DFT results

RPBE ΔSCF on r²SCAN+rVV10 geometries run on bare Cu(111) slab, surface Cu atom (bonded to 9 Cu, and to 2 F of the adsorbate; 0.1 Å above the adsorbate-free surface's top heavy atom) beside reacted F2 (split into 2 × F (on Cu)), adsorbate coverage of 1.14 per nm² (remark: its lab check passed, but had no case like this; other products may be lower) finished: BE(Cu 2p3/2) relative to the Fermi edge with single-line experimental calibration = 932.17 eV, Cu 2p3/2 relative binding energy (substrate line set to zero) = -0.64 eV